First-principles data

| Compound | Space group | Method | States at Fermi level with spin-orbit coupling [per eV per atom] |
|---|---|---|---|
| BaLa5Te8 | I-4 | r2SCAN+rVV10 | 0.62 |
| ordered Hg0.5Cd0.5Se | P-4m2 | r2SCAN+rVV10 | 0.008 |